Computed values

hydroxylated m-HfO2(-111) with terminal and bridging OH coverages of 2.3 and 2.3 nm⁻², surface Hf atom (bonded to 6 O, and to N of the adsorbate; 1.6 Å below the adsorbate-free surface's top heavy atom) beside the adsorbed product of the step O-H* + SiMe2(NMe2)2 → O-SiMe2(NMe2)* + HNMe2, coverage 0.76 per nm² by PBEsol ΔSCF on r2SCAN+rVV10 geometries (remark: its lab check passed, but had no case like this; its calibration, in a metal, may not carry over; the product may have lower forms; less sure for a transition metal in a compound) -> Hf 4f7/2 binding energy (referenced to the vacuum level of the adsorbate-free surface, calibrated to one measured line) 21.15 eV